Simulation summary

crystal & case & method & remark & result \\
\hline
α-cristobalite SiO$_2$(101) surface with 4.9 single silanol groups per nm² & Cl atom (bonded to Hf; accepting an H bond from O; Cl-Hf 2.41 Å; one of 2 alike) of intact adsorbed HfCl4, θ = 0.61 nm⁻² & PBEsol ΔSCF on r²SCAN+rVV10 geometries & its lab check passed, but had no case like this & E$_B$(Cl 2p3/2) (adsorbate-free surface E$_{vac}$ = 0, calibrated to one experimental line) 204.41 eV \\
(2×2)-O/Ru(0001) (0.25 ML, hcp hollow) & Cl atom (in ClHSi; bonded to Si, and to Ru of the surface) of reacted SiH3Cl (split into ClHSi (on O and Ru) and 2 × H (on Ru)), θ = 0.99 nm⁻² & PBEsol ΔSCF on r²SCAN+rVV10 geometries & its lab check passed, but had no case like this; other products may be lower & chlorine 2p3/2 electron binding energy below the Fermi level after calibration against a single experimental peak 198.99 eV \\
bare Si(100) in the p(2×2) buckled-dimer reconstruction & Cl atom (bonded to Si of the surface) of the adsorbed product of the step HfCl4 → HfCl3* + Cl*, θ = 0.85 nm⁻² & PBEsol ΔSCF on r²SCAN+rVV10 geometries & its lab check passed, but had no case like this; the product may have lower forms & E$_B$(Cl 2p3/2) (adsorbate-free surface E$_{vac}$ = 0, calibrated to one experimental line) 203.95 eV \\